| Compound | Symmetry | Case | Theory | Remark | Result |
|---|---|---|---|---|---|
| Cr2CO | P-6m2 | (11-20) surface, 4.1 Å film | PBE | doubtful | density of states within about 0.2 eV of the Fermi energy 1.010 states/eV per atom |
| Ga2PAs(110) surface | Pmc2_1 | 10.3 Å thick film | RPBE | doubtful: it includes the strain energy of another functional's geometry | surface energy γ 0.48 J/m2 |
| YScGaAl3N6 | C2 | - | PBE | - | average distance from Ga to its 6 nearest neighbors 2.198 Å; average distance from Y to its 6 nearest neighbors 2.309 Å |
| Li2TiO3(010) surface | Immm | 7.9 Å thick film | PBEsol+U | - | ionization potential (IP) 6.02 eV |